Sc2NiCu2 (I4/mmm) by r2SCAN+rVV10 => density of states within about 0.2 eV of the Fermi level 0.463 states/eV per atom
Y3Pd2In3 (P-62m), -1.6% biaxial strain in the (0001) plane by r2SCAN+D3(BJ) => density of states within about 0.2 eV of the Fermi level 0.598 states/eV per atom, mean in-plane stress, positive in tension -1.980 GPa
Sn5Pb4Si (Cm) by r²SCAN => density of states within about 0.2 eV of the Fermi level 0.132 states/eV per atom
AgNi3Cu3Al (R3m) by HSE => density of states within about 0.2 eV of the Fermi level 0.341 states/eV per atom
ZrHg2Sb (I-4m2), -2.4% biaxial strain in the (001) plane by GGA-PBEsol => density of states within about 0.2 eV of the Fermi level 0.435 states/eV per atom, mean Fermi velocity 4.912 10⁵ m/s, energy relative to the unstrained cell 14.11 meV/atom, mean in-plane stress, positive in tension -4.654 GPa
Ta₂Mn₃Al (P4/mmm) by optB86b-vdW => density of states within about 0.2 eV of the Fermi level 0.951 states/eV per atom, spin polarisation near the Fermi level -76.40 %, largest spin moment on one atom 0.862 μB
Ba₃BiAs₄ (Immm), +2.25% uniaxial strain along [001], other dimensions held by r²SCAN (remark: doubtful) => density of states within about 0.2 eV of the Fermi level 0.315 states/eV per atom
Zr₂Ag (I4/mmm) by SCAN => density of states within about 0.2 eV of the Fermi level 0.529 states/eV per atom, mean Fermi velocity 4.330 10⁵ m/s
Cu₄NiCd (P4/mmm), on the lattice of Pt4NiCd by r²SCAN => density of states within about 0.2 eV of the Fermi level 0.421 states/eV per atom
Nb₈Rh (Fmmm) by HISS => density of states within about 0.2 eV of the Fermi level 0.770 states/eV per atom
BaLaTi₂S₅ (P4/mmm) by HSE => density of states within about 0.2 eV of the Fermi level 0.238 states/eV per atom
γ-MoC (P-6m2) by GGA-PBEsol => density of states within about 0.2 eV of the Fermi level 0.211 states/eV per atom, mean Fermi velocity 5.699 10⁵ m/s, shear modulus (Hill average) 254.5 GPa, Young's modulus (Hill average) 622.0 GPa, elastic constant C11 650.4 GPa, elastic constant C12 231.1 GPa
MgRh₂CoC (P4/mmm) by DFT-LDA => density of states within about 0.2 eV of the Fermi level 0.822 states/eV per atom, largest spin moment on one atom 0.000 μB
Cu5Zn4Pb (P4/mmm) by GGA-PBEsol => density of states within about 0.2 eV of the Fermi level 0.285 states/eV per atom, elastic constant C11 134.6 GPa, elastic constant C12 106.4 GPa, elastic constant C13 87.38 GPa, elastic constant C33 140.8 GPa, elastic constant C44 -4.93 GPa
gold (Au), +1.5% biaxial strain in the (111) plane by AM05 => density of states within about 0.2 eV of the Fermi level 0.291 states/eV per atom, mean Fermi velocity 13.24 10⁵ m/s
MoRuSi (P6̄m2) by HSE => density of states within about 0.2 eV of the Fermi level 0.235 states/eV per atom, mean Fermi velocity 7.207 10⁵ m/s
WRu₃ (Imm2), -1.5% uniaxial strain along [001] by r²SCAN => density of states within about 0.2 eV of the Fermi level 0.779 states/eV per atom, mean Fermi velocity 4.948 10⁵ m/s, energy relative to the unstrained cell 4.667 meV/atom, uniaxial stress, positive in tension -6.888 GPa
MnCo (Pnma) by GGA-PBEsol => density of states within about 0.2 eV of the Fermi level 1.089 states/eV per atom
Sc₄Po₃Te (Pm3̄m) by mBEEF => density of states within about 0.2 eV of the Fermi level 0.849 states/eV per atom
Zr₂NiGa₃ (R3̄m) by mBEEF => density of states within about 0.2 eV of the Fermi level 0.844 states/eV per atom
Sc2ZnCoGa4 (Amm2) by DFT-LDA => density of states within about 0.2 eV of the Fermi level 0.411 states/eV per atom
Ni₂AuAgPb₄ (P2/m) by WC (remark: doubtful) => density of states within about 0.2 eV of the Fermi level 0.601 states/eV per atom
B2Al2NP3 (P3m1), +1% uniaxial strain along [11-20] by r²SCAN => density of states within about 0.2 eV of the Fermi level 0.034 states/eV per atom, energy relative to the unstrained cell 0.970 meV/atom, uniaxial stress, positive in tension 2.434 GPa
TiPtSe2Te2 (P3m1), -3% uniaxial strain along [1-100] by r2SCAN+D3(BJ) => density of states within about 0.2 eV of the Fermi level 0.255 states/eV per atom, energy relative to the unstrained cell 6.505 meV/atom, uniaxial stress, positive in tension -2.768 GPa
CrSi (P21/c), -2% uniaxial strain along [100] by rSCAN => density of states within about 0.2 eV of the Fermi level 0.593 states/eV per atom
Mg₄AuCu₂Al (C2/m) by MS-B86bl => density of states within about 0.2 eV of the Fermi level 0.278 states/eV per atom
Mg₆CuGa₂ (P6̄2m) by DFT-LDA => density of states within about 0.2 eV of the Fermi level 0.382 states/eV per atom
Be2SnPbAs4 (I-4) by GGA-PBEsol => density of states within about 0.2 eV of the Fermi level 0.028 states/eV per atom
Sc₂TaFe (Imm2) by DFT-LDA => density of states within about 0.2 eV of the Fermi level 0.664 states/eV per atom, mean Fermi velocity 3.145 10⁵ m/s
Zr₃AlO (Cmcm), +1% biaxial strain in the (001) plane by r²SCAN => density of states within about 0.2 eV of the Fermi level 0.506 states/eV per atom, energy relative to the unstrained cell 2.631 meV/atom, mean in-plane stress, positive in tension 2.471 GPa
1T-silicon ditelluride, +2.4% uniaxial strain along [1-100], other dimensions held by HISS (remark: doubtful: the k-mesh, or the interpolation on it, may be too coarse) => density of states within about 0.2 eV of the Fermi level 0.276 states/eV per atom, mean Fermi velocity 4.814 10⁵ m/s
Cd7Sn2 (P-31m) by GGA-PBEsol => density of states within about 0.2 eV of the Fermi level 0.324 states/eV per atom